| formula | space group | case | functional | remark | result |
|---|---|---|---|---|---|
| M-yttrium tantalate | C2/c, #15 | zirconium substituting for yttrium, 1 in 4 | r²SCAN | - | a-axis lattice constant 6.896 Å; unit cell dimension b 10.85 Å; c lattice constant 5.053 Å; average of the 8 shortest interatomic distances from the doping site 2.247 Å; volumetric strain based on volume per atom -2.503 % |
| NiRu | P4/mmm, #123 | (110) slab, 9.0 Å film | r2SCAN+rVV10 | - | workfunction 4.93 eV |
| thortveitite-type indium germanate | C2/m, #12 | (110) slab, 10.6 Å film | DFT-LDA | doubtful: it includes the strain energy of another functional's geometry | specific surface energy 1.22 J/m² |
| B2 TiZn | - | (110) slab, 4.4 Å film | GGA-PBEsol | - | calculated band gap 0.00 eV |
| osbornite (titanium nitride) | - | (001) slab, 18.9 Å film | DFT-LDA | doubtful: it includes the strain energy of another functional's geometry | specific surface energy 1.74 J/m² |
| WZrSi2 | Pmc21 | (010) surface, 10.0 Å film | r²SCAN | - | workfunction 3.46 eV |
| CoNi3Si8 | Pm-3m, #221 | manganese substituting for nickel, 1 in 6 | rSCAN | doubtful: it includes the strain energy of another functional's geometry | substitution energy 0.76 eV |
| CuGaSSe | Cc | neutral S vacancy, under +0.75% of biaxial strain in the (001) plane ({001} on the underlying tetragonal axes), 32-atom cell, from the pure elements | SevenNet-l3i5 (machine-learned potential) | - | defect formation energy 2.51 eV |